free pair of neutral cobalt and iodine atoms, lowest-energy state found, with respect to the isolated atoms
functional: scalar-relativistic PBE0
remark: not checked against measurements
energy relative to the separated atoms at R = 2.2 Å: -2.544 eV

an isolated pair of neutral Nb and Ru atoms, lowest electronic state found
functional: scalar-relativistic r²SCAN
HOMO eigenvalue at an interatomic distance of 1.3 Å: -3.30 eV
HOMO eigenvalue at an interatomic distance of 1.4 Å: -3.18 eV
HOMO eigenvalue at an interatomic distance of 1.5 Å: -3.07 eV
HOMO eigenvalue at an interatomic distance of 1.6 Å: -2.86 eV
HOMO eigenvalue at an interatomic distance of 1.8 Å: -3.24 eV
HOMO eigenvalue at an interatomic distance of 2 Å: -3.47 eV

1T-TiSe$_{2}$ (space group P$\bar{3}$m1, no. 164), relaxed using the r2SCAN functional
functional: r²SCAN + spin-orbit coupling + Boltzmann transport with a constant mean free path
remark: the same calculation in r2SCAN missed its lab check; without dispersion, so weakly bound layers or chains may lie too far apart; it has a gap, or nearly one, in some functional, so may be no metal; the lattice has imaginary phonons at 295 K in one or more functionals; the mean Hall coefficient's sign depends on the scattering that is assumed; so anisotropic that a polycrystal's value can lie far from the mean
low-field Hall coefficient R$_{0}$ for H ∥ a at T = 295 K: -114 ×10⁻¹⁰ m³/C
low-field ordinary Hall coefficient R$_{H}$ at 295 K for B ∥ c: 31.0 ×10⁻¹⁰ m³/C
ordinary R$_{H}$ at 295 K (low-field limit, directional average, negative if electron-like): -65.8 ×10⁻¹⁰ m³/C

amorphous In-Ga-Zn oxide (In:Ga:Zn = 1:4:1), 14 non-hydroxyl O atoms (those within 4 Å of the defect) at interstitial H (charge +1; as a hydroxyl; nearest metals Ga at 2.5 Å, Zn at 2.5 Å, In at 3.0 Å, Ga at 3.4 Å and In at 3.4 Å)
functional: r²SCAN
remark: not checked against measurements; a learned potential made the glass; without the cell's charged background, about 0.2 eV higher per unit of positive charge
average initial-state O 1s core-level binding energy shift relative to the same atoms in the defect-free structure: 0.10 eV

OH-terminated amorphous Al$_{2}$O$_{3}$ (7.2 OH nm⁻²), reaction PH3 → PH2* + H* (with the H going to the surface's O), 1.11 nm² slab cell, gas phase at 10 Pa
functional: transition-state theory on HSE06-D3(BJ)//r²SCAN+rVV10
remark: r2SCAN+rVV10 missed its lab check on sticking probabilities; one patch of a glass that a learned potential made; other bonds change too; the slab has a lower form
log10(k$_{rev}$/s⁻¹) at 250 °C: 6.6

gaseous ReH, name: rhenium monohydride
functional: B2GP-PLYP-D3(BJ)//ωB97X-D3(BJ)
remark: not checked against measurements; includes a large, rough spin-orbit shift
anion vertical electron detachment energy (VEDE): 0.60 eV

substitutional Si on the Ti site in amorphous Ti$_{42}$Si$_{8}$N$_{50}$, site-averaged
functional: PBEsol on r²SCAN geometries
remark: not checked against measurements; a learned potential made the glass; some hops differ from the host atom's; other atoms move most in some hops; sites were chosen for an easy hop of the host's atom
difference in vacancy-mediated diffusion activation energy from Ti self-diffusion, taken as barrier difference less vacancy binding energy: -0.29 eV

the gas-phase dissociation Sn(tBu)(NMe2)3 → Sn(NMe2)3 + tBu
functional: r²SCAN-D4//ωB97X-D3(BJ)
remark: not checked against measurements
bond dissociation energy (BDE) at 0 K: 1.67 eV

perovskite LaScO3, (110) film at +2% biaxial strain, space group Pnma, pseudocubic axes a ≤ b
functional: r²SCAN+rVV10
remark: this method missed its lab check; r2SCAN+rVV10 missed a lab check of how strain shifts anatase's soft mode
soft-mode frequency along the a axis: 156 1/cm
soft-mode wavenumber along b: 156 1/cm
c-axis soft-mode frequency: 137 1/cm
fractional soft-mode contribution to ε$_{ion}$ along a: 0.31
soft-mode dielectric strength normalised to the sum over all polar phonons (E ∥ b): 0.31
soft-mode fraction of the ionic dielectric constant along c: 0.59

Si2N2O (space group Cmc21), vacancy of O next to interstitial H, charge -1, atom: N with 3 Si at 1.69 to 2.02 Å, 2.6 Å from the defect
functional: r²SCAN ΔSCF
remark: such values missed their lab check
N 1s BE shift vs. pristine crystal: -1.65 eV
initial-state N 1s binding-energy shift with respect to the pristine crystal: -1.27 eV
final-state contribution to the N 1s core-level shift relative to the perfect crystal: -0.38 eV

Si-terminated CoSi$_{2}$(111)/Ti(0001) coincidence interface containing interstitial B, 0.86 nm² of interface per solute atom, supercell with 7:12 surface cells, rotation angle 10.9°, in-plane strains in Ti of -2.2% and -2.2%
functional: r²SCAN
remark: not checked against measurements; an idealized interface, with no sites tried inside the Ti; the partner has distorted; the fracture surfaces are metastable; the host has moments that may be an artifact; the interface was relaxed in a higher electronic state; the conductor would break within itself first
free-surface segregation energy from an interstitial site in bulk CoSi2 (negative if bound) (solute on the Ti fracture surface): -3.56 eV

AlN(10-10), with one F on each top Al and one H on each top N, band of the Al-F stretch of F bonded to Al (one mode per cell), cell area 0.9 nm²
functional: r²SCAN+rVV10
remark: not checked against measurements
infrared intensity I$_{⊥}$ (per cell, field perpendicular to the surface plane): 190 km/mol

free pair of neutral rhenium and platinum atoms, lowest-energy state found, with respect to the isolated atoms
functional: scalar-relativistic LDA
remark: not checked against measurements; lacks spin-orbit coupling, which matters here
energy relative to the separated atoms at R = 1.1 Å: 181.9 eV
energy relative to the separated atoms at R = 1.2 Å: 110.1 eV
energy relative to the separated atoms at R = 1.3 Å: 65.71 eV
energy relative to the separated atoms at R = 1.4 Å: 38.15 eV
energy relative to the separated atoms at R = 1.5 Å: 21.05 eV
energy relative to the separated atoms at R = 1.6 Å: 10.49 eV

a bilayer of WSSe (Se-W-S from the bottom) on WSe2 midway between AbA BaB and AbA CbC stacking, sites lettered from the bottom, anions in capitals, strained to a common lattice
functional: rev-vdW-DF2 in Quantum ESPRESSO on VASP's geometries
remark: not checked against measurements; sensitive to the choice of valence shells
energy measured from that of the AbA BaB registry: 22.89 meV per unit cell

single Na atom on freestanding 1T-SnS$_{2}$ monolayer with two S vacancies at nearest sites on opposite faces, as adsorbed, periodic sheet model with 46 atoms
functional: HSE06+rVV10 on r²SCAN+rVV10 geometries
highest occupied molecular orbital (HOMO) energy with respect to the vacuum on the atom's side of the sheet: -5.22 eV
E$_{LUMO}$ − E$_{vac}$ (atom side): -4.48 eV

perovskite phase of SrZrO$_{3}$, (110) film coherently strained by 0% in plane, P$\bar{1}$, pseudocubic frame with a ≤ b, monodomain at 0 K and fixed strain
functional: GGA-PBEsol
remark: not checked against measurements
lowest eigenvalue of ε(0): 34.5
principal static dielectric constant ε$_{2}$ (ε$_{1}$ ≤ ε$_{2}$ ≤ ε$_{3}$): 37.3
maximum principal static relative permittivity: 40.1

the reaction MoCp(CO)2(NO)* → MoCp(CO)2* + NO* on Mo(111)
functional: rev-vdW-DF2
remark: this method puts whole depositions too far uphill
reaction energy with each species adsorbed separately: -0.22 eV

OH-terminated amorphous SiO$_{2}$ (4.1 OH nm⁻²), reaction O-H* + LaCp3 → O-La(C5H5)2* + CpH (LaCp3 = tris(cyclopentadienyl)lanthanum), 1.45 nm² supercell
functional: r²SCAN+rVV10
remark: one patch of a glass that a learned potential made; the slab has a lower form
length of the new La-O bond in the product: 2.27 angstrom

otherwise H-covered Si(001)-2×1, reaction Cl* + H* → HCl(g) (recombinative desorption; both atoms leave one Si atom) with both atoms from the first of two neighbouring top atoms that aren't dimerised (SiH-Cl and SiH-H), 2.36 nm² cell
functional: ωB97M-V//r²SCAN+rVV10
remark: not checked against measurements
net reaction energy to the desorbed, separated products: 2.58 eV
pre-desorption reaction energy (to adsorbed products): 2.36 eV
energy of desorption of the gaseous product: 0.22 eV

the aqueous cleavage of the Si-O bond of SiF3-OSi(OSiH3)3 (a cluster model of SiO2) by F⁻, 3 further explicit waters, etchant at 1 mol/L, an alternative to the lowest path found, associative path
functional: ωB97M-V/SMD//B3LYP-D4
remark: this method missed its lab check; rough, as a constrained structure stands in for a saddle
Gibbs free energy barrier at 25 °C (largest rise from the reactants or any preceding minimum): 40.1 kJ/mol

N-doped 3C-SiC (F-43m) with 6.25% of the C sites substituted (3.0×10²¹ cm⁻³), without spin-orbit coupling, periodic arrangement of neutral dopant atoms, undoped bulk r2SCAN cell dimensions
functional: HSE06 on r²SCAN geometries
remark: not checked against measurements
doped-to-undoped band velocity ratio at the Fermi surface, corrected for supercell band folding: 1.04
spectral weight retained by the unfolded band at E$_{F}$: 95 %
fraction of the band's weight on nitrogen at the Fermi surface: 3.4 %
contribution of the replaced host atom to the band at the Fermi surface before doping: 1.5 %

layered hexagonal (held flat) Al0.67Sc0.33N with Ga on 8.33% of the cation sites, stress-free, one quasi-random Al28Sc16Ga4N48 cell
functional: r²SCAN+rVV10
V per cation: 21.99 Å3
c/a: 1.256

dissociation of adsorbed Ni(CH$_{2}$CHCH$_{2}$) into adsorbed Ni(CH$_{2}$CHCH) and H on the Ni/Si-terminated NiSi(111) surface
functional: harmonic transition-state theory on optB88-vdW//rev-vdW-DF2
remark: the same calculation in rev-vdW-DF2 missed its lab check on barriers; the barrier may be too low, as DFT didn't follow the whole path
lg(k$_{fwd}$/s⁻¹) at 200 °C: 0.5
lg(k$_{fwd}$/s⁻¹) at 300 °C: 2.7
lg(k$_{fwd}$/s⁻¹) at 400 °C: 4.3
log10 of the reverse rate constant in s⁻¹ at 300 °C, per site at unit coverages: 1.2

amorphous indium zinc oxide with an atomic In:Zn ratio of 5:1, In atom (neighbours O at 2.12, 2.13, 2.13, 2.15 and 2.18 Å; nearest metal Zn at 2.98 Å; 4.74 Å from the defect) at an O vacancy (charge +1; the missing O was bonded to 1 In and 2 Zn; nearest metals In at 1.7 Å, Zn at 2.1 Å, Zn at 2.7 Å, In at 3.6 Å and In at 3.6 Å)
functional: HSE06 on r²SCAN geometries
remark: not checked against measurements; a learned potential made the glass; this method's Ga and In couplings were 30 to 70% too small in two measured radicals; the isotropic part lacks core polarization; this form is never the stable one in HSE06
isotropic part of the ¹¹⁵In hyperfine tensor: 66.3 MHz
¹¹⁵In hyperfine interaction along the principal axis of weakest coupling: 63.5 MHz
¹¹⁵In hyperfine interaction along the principal axis of second-strongest coupling: 63.6 MHz
largest-magnitude principal value of the ¹¹⁵In hyperfine tensor: 71.7 MHz